Computed values

formula; space group; case; theory; result
rhombohedral Ti6NbN7; R-3m; 9 GPa; DFT (PBEsol); DOS within ~0.4 eV of EF 0.412 states/eV per atom
Hf2WMo3N6; P3m1; at 2 GPa; DFT (PBEsol); DOS within ~0.4 eV of EF 0.349 states/eV per atom
Zr5HfCN5; P3m1; -; DFT-LDA; DOS within ~0.4 eV of EF 0.298 states/eV per atom
MoVS4; P-3m1; -0.5% uniaxial strain along [1-100]; LAK; "DOS within ~0.4 eV of EF 0.130 states/eV per atom; spin polarization around the Fermi energy -35.27 %; highest spin magnetic moment among all atomic sites 0.976 Bohr magnetons"